{"formula": "amorphous InGaZnO4 of low density (5.24 g/cm³)", "case": "O atom (bonded to 3 In; 2.73 Å from the defect) at interstitial H (charge -1; as H on metal; nearest metals Ga at 1.6 Å, Zn at 2.4 Å, Zn at 2.4 Å, Zn at 2.8 Å and In at 3.0 Å)", "xc": "r²SCAN", "remark": "not checked against measurements; a learned potential made the glass; usually not the lowest form at this charge; without the cell's charged background, about 0.2 eV higher per unit of positive charge; with the core hole its sign may differ", "initial-state O 1s core-level shift (CLS) from the mean O binding energy in the defect-free film [eV]": -0.75, "defect-induced initial-state shift in the O 1s binding energy of the same atom [eV]": -0.07}